DFT results

hcp terbium (P63/mmc) / r²SCAN0 (remark: 4f moments left out) / net magnetic moment: 0.75 μB/atom; vs experiment: saturation moment per atom = 9.34 μB (hcp, 0 K)
rutile-type nickel fluoride / r²SCAN (remark: in its own antiferromagnetic order) / net magnetic moment: 0.00 μB/atom
CsOs2O6 (Fd-3m) / RPBE / net magnetic moment: 0.00 μB/atom
Eu2O2(SO4) (C2/c) / LDA / net magnetic moment: 1.33 μB/atom
rhombohedral BiFeO3 (R3c) / r²SCAN+rVV10 (remark: in its own antiferromagnetic order) / net magnetic moment: 0.00 μB/atom; vs experiment: BiFeO3 (perovskite): saturation moment per atom = 0.01 μB (in a saturating field, 5 K, weak ferromagnetism of canted antiferromagnet, epitaxial film, SQUID magnetometry)
C40 VSi2 (P6422) / r²SCAN0 / net magnetic moment: 0.10 μB/atom
B2 GdRh / GGA-PBE / net magnetic moment: 3.50 μB/atom; vs experiment: GdRh (phase not stated): saturation moment per atom = 3.3 μB (4.2 K)
Pd2HfGa (Fm-3m) / r²SCAN+rVV10 / net magnetic moment: 0.00 μB/atom